## P substituting for Si at the coincidence interface of C54 TiSi2(001) with N-terminated TiN(111), Si-site substitution at 2.8 Å from the interface plane, 1.38 nm² of interface per solute atom, supercell of 7:19 surface unit cells, rotated 4.2°, strain on TiN -3.1% and -3.6%, cell setting with a shortest and c longest
r²SCAN results
remark: not checked against measurements; an idealized interface, with no sites tried inside the TiN; may depend strongly on the coverage
E_seg vs. substitutional solute in bulk TiSi2 (E_seg < 0: segregation favored): -0.20 eV